DFT results

compound; space group; method; remark; formation energy referenced to the P-62m phases of Zr3Pt2NiAl3 and Zr3Pd2NiAl3 [meV/atom]
Al3NiPtPdZr3; P-6; HSE06; doubtful: it includes the strain energy of another functional's geometry; -0.959